Sc2BiNa3Te6 in C2/m, #12 was studied in r2SCAN+rVV10, where its quadrupole coupling size (Sc) equals 0.557 MHz and its highest NQR line (Sc) equals 0.119 MHz.

Ru4CaP3 in P4/mmm, #123 was studied in r2SCAN meta-GGA, where its quadrupole coupling size (Ru) equals 29.0 MHz and its highest NQR line (Ru) equals 8.38 MHz.